Calculated properties

MACE-MPA-0 (machine-learned potential) gives the neutral Fe vacancy (site 1 of 2) in GaFe₆Mn in P6̄m2 (24-atom cell, from the pure elements) an energy of formation of 1.43 eV.
r²SCAN+D4 predicts that the neutral Rb vacancy in Cd₂RbCsP₂ in P3̄m1 (24-atom cell, from the pure elements) (remark: doubtful) has an energy of formation of 2.22 eV.
DFT-r2SCAN gives the neutral Mg vacancy in NiRh₂MgC in P4/mmm (30-atom cell, from the pure elements) an energy of formation of 3.33 eV.
DFT-PBEsol predicts that the neutral S vacancy (next to 3 Cd and 1 Mg) in Cd₂Mg₂S₃Te in R3m (32-atom cell, from the pure elements) has an energy of formation of 3.28 eV.
PET-OMat-S (machine-learned potential) predicts that the neutral Ti vacancy (site 3 of 3) in Cu₃Ti₅ in P4/mmm (32-atom cell, Cu-rich) has an energy of formation of 2.54 eV.
DFT-PBEsol gives the neutral Ga vacancy (next to 3 Au and 7 Cu) in Ga₄Cu₇Au₃ in P1̄ (28-atom cell, from the pure elements) an energy of formation of 1.18 eV.
rVV10 predicts that neutral I on the Te site (3-fold site) in β-TeI (24-atom cell, I-rich) has an energy of formation of -0.13 eV.
DFT-HSE06 predicts that the neutral W vacancy (site 2 of 2) in WNb₂TiC₂ in Pm (24-atom cell, from the pure elements) (remark: doubtful: it includes the strain energy of another functional's geometry) has an energy of formation of 4.83 eV.
DFT-HSE06 gives the neutral Pb vacancy (site 1 of 3) in SnPb₅Se₆ in P3̄m1 (36-atom cell, from the pure elements) (remark: doubtful: it includes the strain energy of another functional's geometry) an energy of formation of 2.06 eV.
DFT-HSE06 gives neutral S on the Te site (next to 4 Cd) in Zn₂Cd₃S₂Te₃ in Cm (30-atom cell, from the pure elements) (remark: doubtful: it includes the strain energy of another functional's geometry) an energy of formation of -0.71 eV.
DFT-r2SCAN predicts that a neutral Na vacancy in NaSr3RuO6 in R-3c (44-atom cell, from the pure elements) (remark: not the ground state; doubtful: two programs disagree under PBEsol) has an energy of formation of 3.39 eV.
rVV10 predicts that the neutral Te vacancy (site 2 of 3) in Zr₂HfSe₃Te₃ in P3m1 (36-atom cell, from the pure elements) has an energy of formation of 2.81 eV.
DFT-HSE06 gives neutral Co on the Ge site in Co₂Ge in P4/nmm (24-atom cell, Co-rich) (remark: doubtful: it includes the strain energy of another functional's geometry) an energy of formation of 1.54 eV.
TM predicts that the neutral P vacancy in La₂PTe in R3m (28-atom cell, from the pure elements) (remark: doubtful: it includes the strain energy of another functional's geometry) has an energy of formation of 4.06 eV.
DFT-HSE06 gives the neutral Si vacancy (next to 4 Ge, 1 Hf, 5 Si and 4 Ti) in Ti₃HfGe₂Si₆ in C2 (36-atom cell, from the pure elements) (remark: doubtful: it includes the strain energy of another functional's geometry) an energy of formation of 2.48 eV.
DFT-PBEsol gives the neutral P vacancy in PtK₄P₂ in R3̄m (28-atom cell, from the pure elements) an energy of formation of 1.84 eV.
DFT-PBEsol predicts that neutral interstitial Ru in RuLa₂Si in R3m (28-atom cell, from the pure elements) has an energy of formation of -0.10 eV.
r²SCAN+D3(BJ)-ATM gives a neutral Cu interstitial defect in VInBaF₆ in P3m1 (27-atom cell, from the pure elements) an energy of formation of 2.24 eV.
DFT-HSE06 predicts that the neutral Ta vacancy (site 1 of 2) in NiTa₃S₆ in P6₃22 (40-atom cell, from the pure elements) (remark: doubtful: it includes the strain energy of another functional's geometry) has an energy of formation of 4.79 eV.
DFT-PBEsol predicts that the neutral Pd vacancy in AgAuPd₂Sc₄ in R3̄m (32-atom cell, from the pure elements) has an energy of formation of 2.32 eV.
DFT (LDA) gives the neutral Al vacancy (11-fold site) in Al₅CoHf in P4/mmm (28-atom cell, from the pure elements) an energy of formation of 2.02 eV.
DFT-r2SCAN gives the neutral Br vacancy (site 1 of 3) in PbAgBr₃ in Pm (35-atom cell, from the pure elements) an energy of formation of 2.93 eV.
optPBE-vdW predicts that neutral interstitial Ba in Bi₂Zn₂Ba in I4/mmm (25-atom cell, from the pure elements) (remark: doubtful: it includes the strain energy of another functional's geometry) has an energy of formation of 2.27 eV.
r²SCAN+D3(BJ) gives the neutral P vacancy in Al₂InNP₂ in Imm2 (30-atom cell, from the pure elements) (remark: doubtful: it includes the strain energy of another functional's geometry) an energy of formation of 3.92 eV.
r²SCAN+SOC gives the neutral C vacancy (next to 6 Ta) in Ta₃TiC₂Sn₂ in P3m1 (32-atom cell, from the pure elements) an energy of formation of 1.98 eV.
DFT-r2SCAN gives neutral As on the Rh site in Rh₃Ca₂As in R3̄m (24-atom cell, from the pure elements) an energy of formation of -0.03 eV.
r²SCAN+SOC gives neutral Sb on the Sc site (site 2 of 3) in Sc₅Sb₄Se in Immm (30-atom cell, from the pure elements) (remark: doubtful: it includes the strain energy of another functional's geometry) an energy of formation of 3.64 eV.
DFT-HSE06 gives neutral interstitial Sr in Sr₃RaS₄ in Cmmm (32-atom cell, from the pure elements) (remark: doubtful: it includes the strain energy of another functional's geometry) an energy of formation of 4.48 eV.
DFT-HSE06 gives neutral Ni on the Si site (site 2 of 2) in NiZr₂Si₃ in Fmmm (24-atom cell, from the pure elements) (remark: doubtful: it includes the strain energy of another functional's geometry) an energy of formation of 0.52 eV.
rev-vdW-DF2 predicts that a neutral Mg vacancy in Mg2Pt6B in Fm-3m (36-atom cell, from the pure elements) (remark: doubtful: it includes the strain energy of another functional's geometry) has an energy of formation of 3.60 eV.
BLYP gives the neutral Rh vacancy in Ni₅Rh₄Fe₄ in P1̄ (26-atom cell, from the pure elements) (remark: doubtful: it includes the strain energy of another functional's geometry) an energy of formation of 0.46 eV.
MACE-MPA-0 (machine-learned potential) gives the neutral As vacancy in Cu₂Ca₂AsSb in P6̄m2 (24-atom cell, from the pure elements) an energy of formation of 3.44 eV.